Simulation summary

CuMoO4-III [P-1, #2], substitutional Cl impurity at the O site (next to 1 Cu and 2 Mo), 6.25% Cl by GGA-PBEsol (remark: not the ground state) -> density of states within about 0.4 eV of the Fermi level 0.221 states/eV per atom, spin polarisation near the Fermi level -62.60 %, net spin moment of the cell 3 μB, largest spin moment on one atom 0.512 μB
Mo2Nb3W [Cmmm, #65], neutral Nb on the Mo site, 24-atom cell, from the pure elements by PET-OMat-S (machine-learned potential) -> formation energy 0.22 eV
Cl6Na2Zr [R-3, #148], two-dimensional (2D) nanosheet, 3 layers by r²SCAN+D3(BJ)-ATM -> ionization potential 8.42 eV
MoTi5Zn4 [P4/mmm, #123], neutral Mo on the Ti site (site 3 of 3), 40-atom cell, from the pure elements by r²SCAN+rVV10+SOC (remark: doubtful: it includes the strain energy of another functional's geometry) -> formation energy 0.39 eV
Ag3Al2Au8 [Cmmm, #65], substitutional Sn impurity at the Al site, 1 in 4 by r²SCAN -> density of states within about 0.4 eV of the Fermi level 0.308 states/eV per atom
AlKS2 [C2/c, #15], (001) facet, 10.1 Å film by MS-PBEl -> calculated band gap 3.81 eV
β-Po, (10-10) facet, 9.6 Å film by N12-SX (remark: doubtful: it includes the strain energy of another functional's geometry) -> surface energy 0.33 J/m2
CoGeZr [Pnma, #62], (010) facet, 5.8 Å film by GGA-PBEsol -> calculated band gap 0.00 eV
BrNaO2 [P21/c, #14], (010) facet, 5.7 Å film by HISS -> ionization potential 5.96 eV
GaLa2Si3 [Fmmm, #69] by r²SCAN+SOC -> density of states within about 0.4 eV of the Fermi level 0.567 states/eV per atom
RbMnCl2Br [I4/mcm], neutral Br-on-Mn antisite, 40-atom cell by r²SCAN+rVV10 -> net spin moment of the cell 2 μB, largest spin moment on one atom 4.539 μB
BiIn3Sb2Te9 [Cm, #8], two-dimensional (2D) nanosheet, 1 layer by HSE06+D3(BJ) (remark: doubtful: it includes the strain energy of another functional's geometry) -> formation energy -0.13 eV/atom
AlFe2, thin film exposing the (0001) face, about 10 Å thick ({111} on the underlying cubic axes), with Mn for the outermost Fe by r²SCAN -> magnetic moment 1.75 μB/atom
CdCsF5K2 [Immm, #71] by HSE -> calculated widest gap near the Fermi level 6.419 eV, calculated gap between filled and empty levels 6.419 eV
Al4PSb3 [P-43m, #215], substitutional Si impurity at the Sb site, 1 in 24 by HSE -> calculated widest gap near the Fermi level 1.385 eV, calculated gap between filled and empty levels 0.000 eV
Mn3ZnF8 [C222], neutral F vacancy (site 3 of 3), 36-atom cell, from the pure elements by GGA-PBEsol (remark: not the ground state) -> formation energy 4.76 eV
BaGaPt [P213, #198], (001) facet, 6.8 Å film by HSE (remark: doubtful: it includes the strain energy of another functional's geometry) -> surface energy 0.77 J/m2
AgCu9 [P4/mmm, #123] by DFT-LDA -> calculated band gap 0.00 eV
D022 Al3Ta [I4/mmm, #139], substitutional Pb impurity at the Al site (site 1 of 2), 1 in 27 by optB88-vdW -> density of states within about 0.4 eV of the Fermi level 0.226 states/eV per atom
Al2PbS4 [P4/nbm, #125] by GGA-PBEsol -> formation energy -0.96 eV/atom
CdKSnTe4Tl [I222, #23] by GGA-PBEsol -> electron effective mass 0.25 m_e
Mg2Si [P-62m, #189], (10-10) facet, 18.2 Å film by GGA-PBEsol -> surface energy 0.96 J/m2
Al2BaMg6 [P4/mmm, #123], substitutional Sn impurity at the Mg site (12-fold site), 1 in 48 by GGA-PBEsol -> substitution energy -0.68 eV
Al2Ca3Pt7 [C2/m, #12], neutral Ca-site vacancy (16-fold site), 36-atom cell by AM05 (remark: doubtful: a label or description may not fit the structure that was computed) -> density of states within about 0.4 eV of the Fermi level 0.452 states/eV per atom